{"formula": "α-quartz SiO2(0001) with 9.7 geminal silanols per nm²", "case": "etch step (*O)2Si(OH)2 + FNO(g) → (*O)2SiF(OH) + OH(NO)(g) (FNO replacing OH), 1.44 nm² cell", "xc": "transition-state theory on RPBE//r2SCAN+rVV10", "remark": "r2SCAN+rVV10 missed its lab check on barriers; a lower path may exist", "log10 r (r in s⁻¹ per free site) from the gas phase at 1 Torr, 25 °C": -16.2, "log10 r (r in s⁻¹ per free site) from the gas phase at 1 Torr, 250 °C": -9.1, "log10 r (r in s⁻¹ per free site) from the gas phase at 1 Torr, 600 °C": -5.1}
{"formula": "reaction RuO(EtCp)* → Ru(EtCp)* + O* on Ru(0001)", "xc": "harmonic transition-state theory on RPBE//rev-vdW-DF2", "lg(k_fwd/s⁻¹) at 200 °C": 11.5, "lg(k_fwd/s⁻¹) at 300 °C": 11.7, "lg(k_fwd/s⁻¹) at 400 °C": 11.9, "log10(k_rev/s⁻¹) at 300 °C, per site at unit coverages": 5.6}
{"formula": "rhodium in place of an titanium atom in amorphous TiSi", "case": "averaged over the different sites", "xc": "PBEsol on r2SCAN geometries", "remark": "not checked against measurements; a learned potential made the glass; some hops differ from the host atom's; some hops don't start from their lowest state; sites were chosen for an easy hop of the host's atom", "attractive interaction energy with a neighbouring Ti vacancy (negative if repulsive) [eV]": -0.08, "ΔQ relative to Ti self-diffusion (ΔEm − Eb, vacancy mechanism, Eb > 0 for attraction) [eV]": -0.04}
{"formula": "amorphous indium-gallium oxide (1:1 In:Ga)", "case": "Ga atom (with a share of the trapped electrons; neighbours O at 1.84, 1.94 and 2.07 Å; nearest metal Ga at 2.45 Å; 1.44 Å from the defect) at an O vacancy (charge 0; the missing O was bonded to 1 In and 2 Ga; nearest metals Ga at 1.4 Å, Ga at 1.6 Å, In at 2.6 Å, In at 3.8 Å and In at 3.9 Å)", "xc": "HSE06 ΔSCF on r2SCAN geometries", "remark": "not checked against measurements; a learned potential made the glass", "Ga 2p core-level binding energy shift relative to the Ga average in the defect-free film [eV]": -0.18}
{"formula": "wurtzite AlN doped with 8.33% In on the cation sites", "case": "(0001)-oriented film at 0% biaxial strain, single Al44In4N48 special quasirandom structure", "xc": "DFT (r2SCAN)", "remark": "the same calculation in r2SCAN+rVV10 missed its lab check", "εxx^∞ (x ⊥ c)": 4.37, "ε∞ parallel to c": 4.56}
{"formula": "reaction Ti(CH3)CpCl2* → TiCpCl2* + CH3* on Al-terminated γ-TiAl(110)", "xc": "r2SCAN+rVV10//rev-vdW-DF2", "remark": "the same calculation in rev-vdW-DF2 missed its lab check; the barrier may be far too high, as the path may not begin at the reactant's lowest pose; DFT didn't follow the whole path; the slab's lower magnetic state isn't used", "reaction barrier measured from the adsorbed reactant [eV]": 0.59}
{"formula": "nitrogen incorporated in place of oxygen in the amorphous Ga2O3 network", "case": "Ga–O bond distances of 1.82, 1.84 and 1.89 Å at this oxygen site before the defect is introduced", "xc": "DFT (r2SCAN)", "remark": "a learned potential made the glass; not checked against measurements, and a related check on crystals missed; a single hole may be bound too weakly; one site in one model", "effective electron correlation energy (U) [eV]": -0.24}
{"formula": "clean anatase TiO2(101)", "case": "reaction Ti* + SiF4(g) → [1 Si in Ti's place]* + TiF4(g) at a top Ti atom (originally bonded to 5 O), periodic surface cell, 1.55 nm² in area", "xc": "rev-vdW-DF2//r2SCAN+rVV10", "remark": "not checked against measurements", "calculated reaction energy of the conversion reaction [eV]": 1.02}
{"formula": "wurtzite AlN doped with 16.7% B on the cation sites", "case": "unstressed, disorder represented by a single Al40B8N48 quasirandom cell", "xc": "r2SCAN+rVV10", "remark": "this method missed its lab check", "thickness-mode electromechanical coupling coefficient kt² [%]": 3.7}
{"formula": "bare m-ZrO2(-111) surface", "case": "F atom (bonded to C; one of 5 alike) of intact adsorbed hexafluoroacetylacetone (enol), surface coverage 0.75 nm⁻²", "xc": "PBEsol ΔSCF on r2SCAN+rVV10 geometries", "remark": "its lab check passed, but had no case like this; at best metastable, as a reacted form is lower", "BE(F 1s) relative to E_vac of the surface prior to adsorption (single-line experimental calibration) [eV]": 693.06}
{"formula": "the second transition state in the aqueous cleavage of the Si-O bond of Si(CH(CH3)2)(OH)2-OSiH3 (a cluster model of a low-k film or a silane's monolayer) by F⁻", "case": "3 further explicit waters, etchant at 1 mol/L, associative path; at this point: Si-O breaks", "xc": "ωB97M-V/SMD//B3LYP-D4", "WBI(Si–O_leaving)": 0.24, "IAO-derived charge of the silicon center [e]": 1.81, "intrinsic atomic orbital (IAO) charge of the departing oxygen [e]": -1.03}
{"formula": "pristine (100) surface of TiN", "case": "MoCl5 adsorbed on a full inhibitor layer of bis(dimethylamino)dimethylsilane (bound by SiMe2(NMe2)2 → SiC4H12N* + C2H6N*; 1.1 per nm²), less one molecule per cell,, 1.78 nm² of surface per supercell", "xc": "rev-vdW-DF2//r2SCAN+rVV10", "remark": "not checked against measurements", "molecular adsorption energy, E(surface + molecule) − E(surface) − E(molecule) [eV]": -5.91}